* SbTeI [C2/m], at 600 K: r2SCAN+rVV10 50% thermal conductivity accumulation frequency 31 cm⁻¹, 90% thermal conductivity accumulation frequency 121 cm⁻¹
* triclinic YPSe₂S₂ [P-1, triclinic]: r2SCAN+rVV10 V/N 24.9 A^3/atom